RPBE//rev-vdW-DF2 predicts that MoCl4(ads) on H-precovered Mo(110) with an H areal density of 5.3 × 10^14 cm⁻² (surface cell area 1.12 nm²) (remark: the same calculation in rev-vdW-DF2 missed its lab check on clean surfaces; it may split as it lands; an adsorbed state may be short-lived) has an adsorption energy relative to that on the clean surface (positive = destabilized) of 0.04 eV. r2SCAN+rVV10//rev-vdW-DF2 gives NH2NH(ads) on Ir(111) (1.2 CH3C5H4/nm² preadsorbed) (surface cell area 1.61 nm²) (remark: the same calculation in rev-vdW-DF2 missed its lab check on clean surfaces; the clean surface's cell may differ in width) an adsorption energy relative to that on the clean surface (positive = destabilized) of 0.35 eV.